When AgGePd<sub>6</sub> [P4/mmm] is calculated with r²SCAN, the interband ε2 (3 eV) is 12 and the interband ε2 (5 eV) is 6.2.
When AgCuZn<sub>2</sub> [P4/mmm] is calculated with r²SCAN, the interband ε2 (3 eV) is 9.2 and the interband ε2 (5 eV) is 4.2.
We ran r²SCAN on Cu7Ag [Fmmm] and found that its interband ε2 (3 eV) is 6.4 and its interband ε2 (5 eV) is 6.4.
We ran r²SCAN on MgCuSi [C2/m] and found that its interband ε2 (3 eV) is 26 and its interband ε2 (5 eV) is 6.0.
We ran r²SCAN on CoGe<sub>2</sub>Y [Cmcm] and found that its interband ε2 (3 eV) is 13 and its interband ε2 (5 eV) is 11.
When CaIn<sub>4</sub>Pd<sub>2</sub>Y [Amm2] is calculated with r²SCAN, the interband ε2 (0.5 eV) is 54, the interband ε2 (0.75 eV) is 38, the interband ε2 (1 eV) is 30, the interband ε2 (1.25 eV) is 24, the interband ε2 (1.5 eV) is 19 and the interband ε2 (2 eV) is 17.
We ran r²SCAN on Ga<sub>4</sub>Ir<sub>5</sub>Sr<sub>2</sub> [Fmmm] and found that its interband ε2 (0.5 eV) is 83, its interband ε2 (0.75 eV) is 55, its interband ε2 (1 eV) is 44, its interband ε2 (1.25 eV) is 28, its interband ε2 (1.5 eV) is 20 and its interband ε2 (2 eV) is 12.
When TiCuGa [P63/mmc] is calculated with r²SCAN, the interband ε2 (0.5 eV) is 24, the interband ε2 (0.75 eV) is 27, the interband ε2 (1 eV) is 28, the interband ε2 (1.25 eV) is 22, the interband ε2 (1.5 eV) is 24 and the interband ε2 (2 eV) is 18.
When Ni<sub>2</sub>TaTe<sub>2</sub> [Pnma] is calculated with r²SCAN+rVV10, the interband ε2 (3 eV) is 15 and the interband ε2 (5 eV) is 8.6.
When Ge<sub>2</sub>SiTi<sub>3</sub>Zr<sub>3</sub> [P-62m] is calculated with r²SCAN, the interband ε2 (0.5 eV) is 46, the interband ε2 (0.75 eV) is 34, the interband ε2 (1 eV) is 29, the interband ε2 (1.25 eV) is 29, the interband ε2 (1.5 eV) is 39 and the interband ε2 (2 eV) is 18.
When B<sub>20</sub>InNi<sub>21</sub> [Pm-3m] is calculated with r²SCAN, the interband ε2 (0.5 eV) is 63, the interband ε2 (0.75 eV) is 27, the interband ε2 (1 eV) is 25, the interband ε2 (1.25 eV) is 24, the interband ε2 (1.5 eV) is 23 and the interband ε2 (2 eV) is 14.
When Y6Ir2Te3Se [C2/m] is calculated with r²SCAN+rVV10, the interband ε2 (0.5 eV) is 28, the interband ε2 (0.75 eV) is 28, the interband ε2 (1 eV) is 15, the interband ε2 (1.25 eV) is 12, the interband ε2 (1.5 eV) is 9.1 and the interband ε2 (2 eV) is 4.9.
When Ca<sub>3</sub>Mg<sub>8</sub>Sr [R3m] is calculated with r²SCAN, the interband ε2 (3 eV) is 6.4 and the interband ε2 (5 eV) is 2.5.
When AuO<sub>4</sub>Te [Cmmm] is calculated with r²SCAN+rVV10, the interband ε2 (0.5 eV) is 0.00, the interband ε2 (0.75 eV) is 0.00, the interband ε2 (1 eV) is 0.77, the interband ε2 (1.25 eV) is 3.3, the interband ε2 (1.5 eV) is 1.1 and the interband ε2 (2 eV) is 5.1.
We ran r²SCAN on Sb<sub>2</sub>SiTi<sub>6</sub> [P-62m] and found that its interband ε2 (3 eV) is 15 and its interband ε2 (5 eV) is 11.
We ran r²SCAN on MgPt<sub>2</sub>Zn [I4/mmm] and found that its interband ε2 (0.5 eV) is 27, its interband ε2 (0.75 eV) is 12, its interband ε2 (1 eV) is 10, its interband ε2 (1.25 eV) is 13, its interband ε2 (1.5 eV) is 17 and its interband ε2 (2 eV) is 15.